We ran rev-vdW-DF2 on atomic C adsorbed on Al/Cu-terminated θ-CuAl2(101) (remark: the surface itself rearranges) and found that its Bader net charge Q$_{ads}$ is -2.64 e, its ΔΦ upon adsorption (1 adsorbate per 1.41 nm²) is -0.04 eV and its wavenumber of the stiffest harmonic adsorbate mode is 607 cm^-1. We ran rev-vdW-DF2 on O$_3$ on Cp-precovered Rh(111) (1.9 Cp/nm²) (supercell area of 1.57 nm²) (remark: includes a transfer of charge that depends on the cell, and is probably overstated; an adsorbed state may be short-lived; only a state on top of the layer, and a chemisorbed one may have been missed; it may split as it lands) and found that its Bader net charge Q$_{ads}$ is -0.53 e, its ΔWF on adsorption is 0.90 eV and its wavenumber of the stiffest harmonic adsorbate mode is 1023 cm^-1. When CH$_3$* on RuAl(100) (Al-terminated) with 13.0 F per nm² pre-adsorbed (supercell area of 1.07 nm²) is calculated with rev-vdW-DF2 (remark: the surface itself rearranges; the layer rearranges into a higher form than its reference, and a lower one may exist), the Bader net charge Q$_{ads}$ is -0.62 e, the ΔWF on adsorption is -0.49 eV and the wavenumber of the stiffest harmonic adsorbate mode is 3043 cm^-1. We ran rev-vdW-DF2 on adsorbed SiH$_3$Cl on the Si-terminated (10$\bar{1}$2) surface of NbSi$_2$ at a preadsorbed Si coverage of 13.7 atoms nm⁻² (supercell area of 1.53 nm²) (remark: the layer has a lower arrangement that the search missed) and found that its Bader net charge Q$_{ads}$ is -0.04 e, its ΔWF on adsorption is -0.15 eV and its wavenumber of the stiffest harmonic adsorbate mode is 2194 cm^-1.